{"compound": "As4Zr3", "space_group": "I-43d", "method": "DFT-r2SCAN", "density [g/cm³]": 6.988, "mean distance to the nearest neighbour [Å]": 2.788, "lattice constant a [Å]": 8.168, "mean distance from the As site to its 9 nearest neighbours [Å]": 2.911}
{"compound": "Hg2Pb6SSe6Te", "space_group": "I4mm", "method": "DFT (LDA)", "density of states within about 0.4 eV of the Fermi level [states/eV per atom]": 0.242}
{"compound": "copper cobalt tin sulfide", "space_group": "Fmm2", "system": "-2% uniaxial strain along [010]", "method": "DFT-PBEsol", "magnetic moment [μB per atom]": 0.00}
{"compound": "O8PSc2V", "space_group": "I-4m2", "method": "PBEsol+U", "hole mass (harmonic mean over directions) [m_e]": 4.935}
{"compound": "K2O2SSc2Te", "space_group": "Pmm2", "method": "r2SCAN+rVV10", "remark": "doubtful: it includes the strain energy of another functional's geometry", "formation energy [eV per atom]": -2.09}
{"compound": "Co2O6ScTa", "space_group": "R3", "method": "DFT-HSE06", "remark": "doubtful: the cells may be in different spin or electronic states, so their differences needn't come from the stated change", "calculated band gap [eV]": 1.42}
{"compound": "In5BP3Sb3", "space_group": "P3m1", "method": "DFT-PBEsol", "remark": "without LO-TO splitting", "highest zone-center phonon [cm⁻¹]": 662}
{"compound": "CdGa4Sb4Se", "space_group": "R3m", "method": "WC", "remark": "doubtful: it includes the strain energy of another functional's geometry", "formation energy [eV per atom]": -0.20}
{"compound": "MnPtTe", "space_group": "R3m", "method": "DFT-r2SCAN", "remark": "doubtful: it includes the strain energy of another functional's geometry", "formation energy [eV per atom]": -0.44}
{"compound": "Pd8Sn2Bi", "space_group": "C2/m", "method": "DFT-r2SCAN", "shortest distance from Sn to its first shell of neighbours [Å]": 2.666, "longest distance from Sn to its first shell of neighbours [Å]": 2.760}
{"compound": "AsFePd", "space_group": "P4/nmm", "system": "on the lattice of FePdP", "method": "DFT-HSE06", "magnetic moment [μB per atom]": 0.52}
{"compound": "CaF2", "space_group": "Fm-3m", "system": "-3% biaxial strain in the (110) plane", "method": "HSE03", "electron effective mass [electron masses]": 0.56}
{"compound": "NiAgB2F8", "space_group": "P-3m1", "method": "DFT-r2SCAN", "formation energy [eV per atom]": -2.36}
{"compound": "Au7Pd2In2", "space_group": "C2/m", "method": "rev-vdW-DF2", "remark": "doubtful: it includes the strain energy of another functional's geometry", "formation energy [eV per atom]": -0.04}
{"compound": "C6H14O5", "space_group": "C2", "system": "at 3 GPa", "method": "rVV10", "electron effective mass [electron masses]": 3.27}
{"compound": "PtS4Sn", "space_group": "P-4m2", "system": "+1% uniaxial strain along [001]", "method": "DFT-HSE06", "mean transverse strain [%]": -0.272}